Compound, Symmetry, Method, Result
Pd2PtSn4, "R-3m, #166", DFT (r2SCAN), Fermi-level DOS projected onto Pd 4d orbitals (per eV per Pd atom) 0.18; Fermi-level DOS projected onto Pt 5d orbitals (per eV per Pt atom) 0.22; Fermi-level DOS projected onto Sn 5s orbitals (per eV per Sn atom) 0.075; Fermi-level DOS projected onto Sn 5p orbitals (per eV per Sn atom) 0.31
MnRhS4, "P2_1/c, #14", DFT (r2SCAN), Fermi-level DOS projected onto Mn 3d orbitals (per eV per Mn atom) 0.070; Fermi-level DOS projected onto Rh 4d orbitals (per eV per Rh atom) 0.002; Fermi-level DOS projected onto S 3p orbitals (per eV per S atom) 0.004
PuRhHg, "Cmcm, #63", DFT (r2SCAN), Fermi-level DOS projected onto Pu 6d orbitals (per eV per Pu atom) 0.44; Fermi-level DOS projected onto Pu 5f orbitals (per eV per Pu atom) 2.49; Fermi-level DOS projected onto Rh 4d orbitals (per eV per Rh atom) 0.36; Fermi-level DOS projected onto Hg 5d orbitals (per eV per Hg atom) 0.017
Ti2AuZn, "P4/mmm, #123", DFT (r2SCAN), Fermi-level DOS projected onto Ti 3d orbitals (per eV per Ti atom) 0.90; Fermi-level DOS projected onto Au 5d orbitals (per eV per Au atom) 0.11; Fermi-level DOS projected onto Zn 3d orbitals (per eV per Zn atom) 0.016
Ba5Pt2Au5, "C2/m, #12", DFT (r2SCAN), Fermi-level DOS projected onto Ba 5d orbitals (per eV per Ba atom) 0.61; Fermi-level DOS projected onto Pt 5d orbitals (per eV per Pt atom) 0.21; Fermi-level DOS projected onto Au 5d orbitals (per eV per Au atom) 0.061
WMnRh2, I4/mmm, DFT (r2SCAN), Fermi-level DOS projected onto W 5d orbitals (per eV per W atom) 0.60; Fermi-level DOS projected onto Mn 3d orbitals (per eV per Mn atom) 0.50; Fermi-level DOS projected onto Rh 4d orbitals (per eV per Rh atom) 0.29
WNi9Ge2, "P4/mmm, #123", DFT (r2SCAN), Fermi-level DOS projected onto W 5d orbitals (per eV per W atom) 1.82; Fermi-level DOS projected onto Ni 3d orbitals (per eV per Ni atom) 0.70; Fermi-level DOS projected onto Ge 4s orbitals (per eV per Ge atom) 0.013; Fermi-level DOS projected onto Ge 4p orbitals (per eV per Ge atom) 0.48
CaAg2Ga3, P6/mmm, DFT (r2SCAN), Fermi-level DOS projected onto Ca 3d orbitals (per eV per Ca atom) 0.28; Fermi-level DOS projected onto Ag 4d orbitals (per eV per Ag atom) 0.054; Fermi-level DOS projected onto Ga 4s orbitals (per eV per Ga atom) 0.068; Fermi-level DOS projected onto Ga 4p orbitals (per eV per Ga atom) 0.29
MgPt12In3, "P4/mmm, #123", DFT (r2SCAN), Fermi-level DOS projected onto Pt 5d orbitals (per eV per Pt atom) 0.90; Fermi-level DOS projected onto In 5s orbitals (per eV per In atom) 0.16; Fermi-level DOS projected onto In 5p orbitals (per eV per In atom) 0.10
Mg5Rh6Zn, "Immm, #71", DFT (r2SCAN), Fermi-level DOS projected onto Rh 4d orbitals (per eV per Rh atom) 0.65; Fermi-level DOS projected onto Zn 3d orbitals (per eV per Zn atom) 0.026
Heusler MgNi2In, "Fm-3m, #225", DFT (r2SCAN), Fermi-level DOS projected onto Ni 3d orbitals (per eV per Ni atom) 0.73; Fermi-level DOS projected onto In 5s orbitals (per eV per In atom) 0.063; Fermi-level DOS projected onto In 5p orbitals (per eV per In atom) 0.46
Y9C4OI8, "Pmmn, #59", r2SCAN+rVV10, Fermi-level DOS projected onto Y 4d orbitals (per eV per Y atom) 0.51; Fermi-level DOS projected onto C 2p orbitals (per eV per C atom) 0.030; Fermi-level DOS projected onto O 2p orbitals (per eV per O atom) 0.032; Fermi-level DOS projected onto I 5p orbitals (per eV per I atom) 0.022
Mg2CuAg, "P4/mmm, #123", DFT (r2SCAN), Fermi-level DOS projected onto Cu 3d orbitals (per eV per Cu atom) 0.053; Fermi-level DOS projected onto Ag 4d orbitals (per eV per Ag atom) 0.025
CaRhAl11, "C2/m, #12", DFT (r2SCAN), Fermi-level DOS projected onto Ca 3d orbitals (per eV per Ca atom) 0.26; Fermi-level DOS projected onto Rh 4d orbitals (per eV per Rh atom) 0.37; Fermi-level DOS projected onto Al 3p orbitals (per eV per Al atom) 0.23
Y3Sc3RuBi2, "P-62m, #189", r2SCAN+rVV10, Fermi-level DOS projected onto Y 4d orbitals (per eV per Y atom) 0.96; Fermi-level DOS projected onto Sc 3d orbitals (per eV per Sc atom) 0.85; Fermi-level DOS projected onto Ru 4d orbitals (per eV per Ru atom) 0.66; Fermi-level DOS projected onto Bi 6s orbitals (per eV per Bi atom) 0.007; Fermi-level DOS projected onto Bi 6p orbitals (per eV per Bi atom) 0.10
Sc3RuPt2Ge3, "Amm2, #38", DFT (r2SCAN), Fermi-level DOS projected onto Sc 3d orbitals (per eV per Sc atom) 0.56; Fermi-level DOS projected onto Ru 4d orbitals (per eV per Ru atom) 0.78; Fermi-level DOS projected onto Pt 5d orbitals (per eV per Pt atom) 0.41; Fermi-level DOS projected onto Ge 4s orbitals (per eV per Ge atom) 0.038; Fermi-level DOS projected onto Ge 4p orbitals (per eV per Ge atom) 0.25
U2Rh3Si5, "Ibam, #72", DFT (r2SCAN), Fermi-level DOS projected onto U 6d orbitals (per eV per U atom) 0.41; Fermi-level DOS projected onto U 5f orbitals (per eV per U atom) 1.40; Fermi-level DOS projected onto Rh 4d orbitals (per eV per Rh atom) 0.46; Fermi-level DOS projected onto Si 3p orbitals (per eV per Si atom) 0.18
Sc4Bi2N, "I4/mmm, #139", DFT (r2SCAN), Fermi-level DOS projected onto Sc 3d orbitals (per eV per Sc atom) 0.95; Fermi-level DOS projected onto Bi 6s orbitals (per eV per Bi atom) 0.012; Fermi-level DOS projected onto Bi 6p orbitals (per eV per Bi atom) 0.12; Fermi-level DOS projected onto N 2p orbitals (per eV per N atom) 0.060
Pd3Pt3Cu2, "Pmmm, #47", DFT (r2SCAN), Fermi-level DOS projected onto Pd 4d orbitals (per eV per Pd atom) 0.96; Fermi-level DOS projected onto Pt 5d orbitals (per eV per Pt atom) 1.04; Fermi-level DOS projected onto Cu 3d orbitals (per eV per Cu atom) 0.18
Ba3Pd4Zn2In2, "P-3m1, #164", DFT (r2SCAN), Fermi-level DOS projected onto Ba 5d orbitals (per eV per Ba atom) 0.42; Fermi-level DOS projected onto Pd 4d orbitals (per eV per Pd atom) 0.11; Fermi-level DOS projected onto Zn 3d orbitals (per eV per Zn atom) 0.004; Fermi-level DOS projected onto In 5s orbitals (per eV per In atom) 0.065; Fermi-level DOS projected onto In 5p orbitals (per eV per In atom) 0.48
SrY2CrN4, "Cmcm, #63", DFT (r2SCAN), Fermi-level DOS projected onto Sr 4d orbitals (per eV per Sr atom) 0.061; Fermi-level DOS projected onto Y 4d orbitals (per eV per Y atom) 0.075; Fermi-level DOS projected onto Cr 3d orbitals (per eV per Cr atom) 0.73; Fermi-level DOS projected onto N 2p orbitals (per eV per N atom) 0.13
CrPdP, P-62m, DFT (r2SCAN), Fermi-level DOS projected onto Cr 3d orbitals (per eV per Cr atom) 0.24; Fermi-level DOS projected onto Pd 4d orbitals (per eV per Pd atom) 0.13; Fermi-level DOS projected onto P 3p orbitals (per eV per P atom) 0.16
MgIr4Ga3, R-3m, DFT (r2SCAN), Fermi-level DOS projected onto Ir 5d orbitals (per eV per Ir atom) 0.18; Fermi-level DOS projected onto Ga 4s orbitals (per eV per Ga atom) 0.009; Fermi-level DOS projected onto Ga 4p orbitals (per eV per Ga atom) 0.071
Mg5Ag4Al4, I4/m, DFT (r2SCAN), Fermi-level DOS projected onto Ag 4d orbitals (per eV per Ag atom) 0.042; Fermi-level DOS projected onto Al 3p orbitals (per eV per Al atom) 0.35
Mg3NbPt12, "P4/mmm, #123", DFT (r2SCAN), Fermi-level DOS projected onto Nb 4d orbitals (per eV per Nb atom) 0.36; Fermi-level DOS projected onto Pt 5d orbitals (per eV per Pt atom) 0.77
Ni4IrPt4, "I4/mmm, #139", DFT (r2SCAN), Fermi-level DOS projected onto Ni 3d orbitals (per eV per Ni atom) 1.07; Fermi-level DOS projected onto Ir 5d orbitals (per eV per Ir atom) 0.90; Fermi-level DOS projected onto Pt 5d orbitals (per eV per Pt atom) 0.57
CaCu3S3, R-3, DFT (r2SCAN), Fermi-level DOS projected onto Ca 3d orbitals (per eV per Ca atom) 0.12; Fermi-level DOS projected onto Cu 3d orbitals (per eV per Cu atom) 0.65; Fermi-level DOS projected onto S 3p orbitals (per eV per S atom) 0.65
CaLaPt4Sn2, P-6m2, DFT (r2SCAN), Fermi-level DOS projected onto Ca 3d orbitals (per eV per Ca atom) 0.30; Fermi-level DOS projected onto La 5d orbitals (per eV per La atom) 0.53; Fermi-level DOS projected onto La 4f orbitals (per eV per La atom) 0.082; Fermi-level DOS projected onto Pt 5d orbitals (per eV per Pt atom) 0.26; Fermi-level DOS projected onto Sn 5s orbitals (per eV per Sn atom) 0.044; Fermi-level DOS projected onto Sn 5p orbitals (per eV per Sn atom) 0.75
WFeB, P-62m, DFT (r2SCAN), Fermi-level DOS projected onto W 5d orbitals (per eV per W atom) 0.41; Fermi-level DOS projected onto Fe 3d orbitals (per eV per Fe atom) 0.54; Fermi-level DOS projected onto B 2p orbitals (per eV per B atom) 0.086
Co7Pd, "P-6m2, #187", DFT (r2SCAN), Fermi-level DOS projected onto Co 3d orbitals (per eV per Co atom) 0.81; Fermi-level DOS projected onto Pd 4d orbitals (per eV per Pd atom) 0.23
Mn2TiTe4, C2/m, DFT (r2SCAN), Fermi-level DOS projected onto Mn 3d orbitals (per eV per Mn atom) 0.093; Fermi-level DOS projected onto Ti 3d orbitals (per eV per Ti atom) 0.94; Fermi-level DOS projected onto Te 5s orbitals (per eV per Te atom) 0.006; Fermi-level DOS projected onto Te 5p orbitals (per eV per Te atom) 0.29
Mg3Ni2Ge, "Fd-3m, #227", DFT (r2SCAN), Fermi-level DOS projected onto Ni 3d orbitals (per eV per Ni atom) 0.65; Fermi-level DOS projected onto Ge 4s orbitals (per eV per Ge atom) 0.043; Fermi-level DOS projected onto Ge 4p orbitals (per eV per Ge atom) 0.59